Simulation summary

r2SCAN run on Ru substituting for Sc at the coincidence interface of Al3Sc(111) with Ta-terminated WC-type TaN(0001), one solute atom per 0.87 nm², matched at 1:4 surface cells, rotated by 0°, TaN strained by -1.6% and -1.6% (remark: not checked against measurements; an idealized interface, with no sites tried inside the TaN; the host has moments that may be an artifact; the conductor would break within itself first) finished: free-surface segregation energy from a substitutional site in bulk Al3Sc (negative if bound), solute on the Al3Sc fracture surface = -1.24 eV
r2SCAN run on P substituting for Sc at the coincidence interface of Al3Sc(111) with Ti(0001), one solute atom per 0.87 nm², matched at 1:4 surface cells, rotated by 0°, Ti strained by -1.6% and -1.6% (remark: not checked against measurements; an idealized interface, with no sites tried inside the Ti; the conductor would break within itself first) finished: free-surface segregation energy from a substitutional site in bulk Al3Sc (negative if bound), solute on the Al3Sc fracture surface = -1.12 eV
r2SCAN run on Cl substituting for Sc at the coincidence interface of Al3Sc(111) with Si-terminated 3C-SiC(111), one solute atom per 1.16 nm², matched at 4:13 surface cells, rotated by 13.9°, SiC strained by 4.1% and 4.1% (remark: not checked against measurements; an idealized interface, with no sites tried inside the SiC; the conductor would break within itself first) finished: free-surface segregation energy from a substitutional site in bulk Al3Sc (negative if bound), solute on the Al3Sc fracture surface = -3.30 eV
r2SCAN run on Cu on Sc sites at the coincidence-matched interface of N-terminated wurtzite AlN(000-1) with Al3Sc(111), one solute atom per 1.16 nm², matched at 4:13 surface cells, rotated by 13.9°, AlN strained by 3.2% and 3.2% (remark: not checked against measurements; an idealized interface, with no sites tried inside the AlN; the conductor would break within itself first; the fracture surfaces are metastable; includes a transfer of charge that parted faces wouldn't have) finished: surface segregation energy from a substitutional site in bulk Al3Sc to the AlN fracture surface (negative if favorable) = -1.22 eV